DFT results

| Formula | Symmetry | Theory | Formation energy per atom [eV atom⁻¹] |
|---|---|---|---|
| tetragonal AuPt3Ca2Si4 | P-4m2, #115 | r2SCAN meta-GGA | -0.89 |
| orthorhombic IrTi3C | Imma, #74 | r2SCAN meta-GGA | -0.84 |
| YInAl2 | P4/mmm | r2SCAN meta-GGA | -0.42 |
| FrEu2Cr2F11 | I4/mmm | r2SCAN+U | -3.46 |
| monoclinic InPd2RhBa8 | P2/m, #10 | r2SCAN meta-GGA | -0.34 |
| Bi4NiS7 | C2/m | r2SCAN meta-GGA | -0.41 |
| BaZr(BO3)2 | R-3c | r2SCAN meta-GGA | -3.18 |
| orthorhombic Ru6NbHf5 | Immm, #71 | r2SCAN meta-GGA | -0.75 |
| tetragonal FeCs3Cl5 | I4/mcm, #140 | r2SCAN+U+rVV10 | -1.96 |
| orthorhombic NiMgFrF6 | Imma, #74 | r2SCAN+U | -2.85 |
| monoclinic NpUCe2N6 | P21/c, #14 | r2SCAN meta-GGA | -1.60 |
| orthorhombic Pt4MoV | Pmmm, #47 | r2SCAN meta-GGA | -0.50 |
| KCd2MoF8 | P2/m | r2SCAN+U | -2.66 |
| tetragonal AlTiSc2 | P4/mmm, #123 | r2SCAN meta-GGA | -0.24 |
| cubic ZnNi4Zr | F-43m, #216 | r2SCAN meta-GGA | -0.40 |
| tetragonal Al2Pd9Sc | P4/mmm, #123 | r2SCAN meta-GGA | -0.69 |